Calculated properties

Within PBE+D3(BJ), rhombohedral BiSbSe<sub>3</sub> (space group R3m) is found to have a volume per atom of 27.2 Å³ per atom.

rhombohedral B<sub>2</sub>AlN<sub>3</sub> (space group R3) was studied in DFT-PBE, where its formation energy from the elements equals -0.93 eV atom⁻¹.

Within DFT-r2SCAN, CsLiMoO4 (space group F-43m) is found to have a compression modulus of 37 GPa.

monoclinic Ti<sub>3</sub>NbSi<sub>8</sub> (space group Cm) was studied in PET-MAD-S 1.6 (machine-learned potential), where its lowest optical phonon frequency at Γ (imaginary shown as negative) equals 140.6 cm-1.

hexagonal Cu<sub>5</sub>Co<sub>3</sub> (space group P-6m2) was studied in DFT-PBE, where its magnetic moment per atom equals 0.62 Bohr magnetons per atom.

MoSeTe (space group Pm) was studied in DFT (LDA) (remark: doubtful), where its conduction-band effective mass equals 0.58 m₀.

Within DFT-PBE, rhombohedral TaWB<sub>2</sub> (space group R-3m) is found to have a formation energy from the elements of -0.43 eV atom⁻¹.

monoclinic CsGaTe<sub>2</sub> (space group C2/c) (-3% biaxial strain in the (010) plane, other dimensions held) was studied in HSE06@PBE, where its computed energy band gap equals 2.20 eV.

Within DFT-PBE, monoclinic In<sub>2</sub>Ga<sub>2</sub>NAs<sub>3</sub> (space group Pm) is found to have a computed energy band gap of 0.00 eV.

cubic Al<sub>3</sub>Au (space group Pm-3m) was studied in DFT-PBEsol, where its lowest optical phonon frequency at Γ (imaginary shown as negative) equals 71.31 cm-1.

Within PET-OMat-S (machine-learned potential), cubic La<sub>3</sub>MnBr<sub>3</sub> (space group Pm-3m) (remark: not the ground state) is found to have a compression modulus of 41 GPa.

Within DFT-r2SCAN, rhombohedral IrAl<sub>3</sub> (space group R-3m) is found to have a volume per atom of 15.1 Å³ per atom.

Within PW91, cubic TaSTe (space group F-43m) is found to have a computed energy band gap of 0.00 eV.

Within r2SCAN+D3(BJ), trigonal WTiS<sub>3</sub>Te (space group P3m1) is found to have a density of 6.152 g/cm³, an avg. NN distance r<sub>NN</sub> of 2.467 angstrom, a cell parameter a of 3.387 angstrom, a c-axis lattice parameter of 12.38 angstrom and a mean Ti-site bond distance (CN = 3) of 2.365 angstrom.

L11 CuNi (space group R-3m) was studied in DFT-PBE, where its computed energy band gap equals 0.00 eV.

Within PBE+D3(BJ), monoclinic BiTaS<sub>2</sub>Se<sub>2</sub> (space group Cm) (+3% uniaxial strain along [010], other dimensions held) is found to have an avg. NN distance r<sub>NN</sub> of 2.549 angstrom, a shortest center-to-vertex distance in the S coordination polyhedron of 2.310 angstrom and a maximum first-shell bond length around sulfur of 2.811 angstrom.